Formula	Space group	System	Functional	Remark	Result
SrMo2Si2C	P4/mmm	O substituting for C, 1 in 4	HSE03	-	density of states within about 0.4 eV of the Fermi energy 0.372 states/eV per atom
trigonal Cu3NiSr2Si2	P3m1	neutral boron in an interstitial position (B_i), 32-atom supercell, elemental reference states	PET-MAD-S 1.6 (machine-learned potential)	-	E_f 1.4 eV
orthorhombic Pt2Ni6Zr	Immm	-	DFT (PBEsol)	-	E_form -0.3 eV per atom
Pb5Se2Te3	I4/mmm	(100) surface, 8.9 Å film	HSE12	-	calculated minimum direct band gap 1.530 eV
zincblende HgSe	F-43m	substitutional tin on the selenium site (Sn_Se), doped with 25% tin	HSE06 hybrid DFT	doubtful: the moment doesn't fit the electron count, so bands are partly filled on this k-mesh	calculated highest occupied to lowest unoccupied eigenvalue gap 0.000 eV; net spin magnetization integrated over the cell 1.183 μB; maximum local spin moment 0.269 μB
trigonal SnPb5S3Se3	P3m1	substitutional arsenic on the sulfur site (As_S) (site 2 of 3), doped with 16.7% arsenic	HSE06 hybrid DFT	-	calculated highest occupied to lowest unoccupied eigenvalue gap 0.000 eV
orthorhombic PtSi	Pnma	(110) surface, 9.1 Å film	r2SCAN meta-GGA	-	surface formation energy 1.5 J/m²
PtHf2Se3Te3	-	freestanding sheet	DFT-LDA	-	electron affinity (EA) 4.8 eV
tetragonal PtRh(001) surface	P4/nmm	slab thickness = 7.7 Å	OFR2	-	calculated energy band gap 0.0 eV
trigonal GaIn2N3	P31m	neutral nitrogen-site vacancy (V_N) (next to 1 Ga and 3 In), 36-site supercell	r2SCAN meta-GGA	-	power reflection coefficient at 589 nm 21.23 %; optical constant n at 589 nm 2.673; optical extinction coefficient at a wavelength of 589 nm 0.286; optical constant n at 193 nm 2.081
cubic WV	Pm-3m	neutral tungsten-site vacancy (v_W), W-rich limit, 32-atom supercell	WC	doubtful: it includes the strain energy of another functional's geometry	E_f 4.0 eV
hexagonal RuY3Ba(10-10) surface	P6_3/mmc	slab thickness = 13.4 Å	r2SCAN meta-GGA	-	work function 2.7 eV
orthorhombic Pb2MgSSe2(100) surface	Imm2	slab thickness = 6.1 Å	PET-MAD-S 1.6 (machine-learned potential)	-	surface formation energy 0.7 J/m²
Cu2HgSiTe3S	Cm	-	vdW-DF2	-	mean atomic volume 29 Å³/atom
Ir2Ni	I4/mmm	(001) surface, 10.8 Å film	vdW-DF3-opt1	-	density of states within about 0.2 eV of the Fermi energy 1.623 states/eV per atom
Hf2Zn2Ga	P4/mbm	Hg substituting for Ga, 1 in 6	r2SCAN meta-GGA	-	lattice parameter a 6.482 Å; lattice constant c 4.135 Å; avg. dopant–NN distance (4 neighbors) 2.584 Å; atomic volume change ΔΩ/Ω_0 0.905 %